First-principles data

monoclinic Ga$_{4}$Ge$_{3}$O$_{12}$ [C2/m]
functional: r²SCAN
density ρ: 5.89 g/cm^3
decomposition energy ΔE$_{d}$ (compound minus competing phases): 11 meV atom⁻¹
cohesive energy (E$_{coh}$): 4.95 eV per atom

monoclinic Cs$_{3}$TaNb$_{2}$O$_{6}$F$_{6}$ [Pc]
functional: r²SCAN
modulus of rigidity (G): 30 GPa
modulus of elasticity: 76 GPa